Simulation summary

rubidium gallium phosphide RbGaP (C2/m, monoclinic), (010) face, 4.0 Å film by hybrid DFT (HSE06) → surface energy 0.30 J m⁻²
Fe (P6/mmm, hexagonal), (10-10) face, 4.5 Å film by PBEsol+SOC → surface energy 2.84 J m⁻² [experiment: Fe (phase not stated): mean surface energy 1.95 J/m² (crystal-vapour)]
FeCo4Ni8 (C2/m), (110) surface, 9.5 Å film by EAM (force field) → surface energy 2.17 J m⁻²
BaAs2Te2Se6 (P-1), (110) surface, 8.6 Å film by DFT (r2SCAN) → surface energy 0.14 J m⁻²
Ca2GeS4 (Fddd, orthorhombic), (001) face, 11.3 Å film by SevenNet-l3i5 (machine-learned potential) → surface energy 0.37 J m⁻²
calcium iridium boride CaIrB (C2/m, monoclinic), (100) face, 10.4 Å film by DFT-PBEsol → surface energy 1.96 J m⁻²
Ti-Nb compound Ti3Nb2 (I4/mmm, tetragonal), (001) face, 14.5 Å film by DFT-PBEsol → surface energy 1.79 J m⁻²
MoRh2Zn (P4/mmm), (110) surface, 7.9 Å film by r2SCAN+rVV10 (remark: doubtful: it includes the strain energy of another functional's geometry) → surface energy 2.75 J m⁻²
CuSbTe (Pnma), (010) surface, 8.6 Å film by DFT (r2SCAN) → surface energy 0.40 J m⁻²
hafnium nickel phosphide HfNiP (P6_3/mmc, hexagonal), (11-20) face, 3.7 Å film by DFT-PBEsol → surface energy 2.23 J m⁻²
Zr-Au compound ZrAu3 (Pmmn, orthorhombic), (100) face, 12.0 Å film by r2SCAN+SOC (remark: doubtful: it includes the strain energy of another functional's geometry) → surface energy 1.41 J m⁻²
MgCu2Se2 (R-3m), (10-11) surface, 10.0 Å film by LDA (VWN) (remark: doubtful: it includes the strain energy of another functional's geometry) → surface energy 0.55 J m⁻²
molybdenum phosphide MoP (I4_1md, tetragonal), (110) face, 6.8 Å film by r2SCAN+SOC → surface energy 2.04 J m⁻²
double perovskite OsCuSr2O6, (100) face, 10.7 Å film by DFT-PBEsol (remark: doubtful) → surface energy 0.78 J m⁻²
cobalt aluminum silicide Co2AlSi2 (P-3m1, trigonal), (10-10) face, 13.5 Å film by SevenNet-l3i5 (machine-learned potential) → surface energy 1.99 J m⁻²
Ca-Ag-Ga compound CaAg2Ga (Pnma, orthorhombic), (100) face, 7.7 Å film by DFT (r2SCAN) → surface energy 0.95 J m⁻²
Ta2AlC (R3m), (11-20) surface, 7.7 Å film by SevenNet-l3i5 (machine-learned potential) → surface energy 2.25 J m⁻²
Sc4S5Se (C2/m), (010) surface, 7.4 Å film by DFT-PBEsol → surface energy 0.70 J m⁻²
CsCl-type NpAs (Pm-3m, cubic), (110) face, 12.1 Å film by MS-PBEl (remark: doubtful: it includes the strain energy of another functional's geometry) → surface energy 0.92 J m⁻²
Y5CS5 (C2/m, monoclinic), (010) face, 8.1 Å film by DFT (r2SCAN) → surface energy 0.67 J m⁻²
lead palladium chloride Pb2PdCl6 (P2_1/c, monoclinic), (001) face, 16.1 Å film by hybrid DFT (HSE06) → surface energy 0.14 J m⁻²
cesium palladium sulfide Cs2Pd3S4 (Fmmm, orthorhombic), (110) face, 5.4 Å film by DFT-PBEsol → surface energy 0.71 J m⁻²
Nb3Ti3GeSi2 (P-62m, hexagonal), (10-10) face, 17.7 Å film by rev-vdW-DF2 (remark: doubtful: it includes the strain energy of another functional's geometry) → surface energy 2.69 J m⁻²
Ga3NPSb (Imm2, orthorhombic), (100) face, 3.7 Å film by HSE03 (remark: doubtful: it includes the strain energy of another functional's geometry) → surface energy 0.37 J m⁻²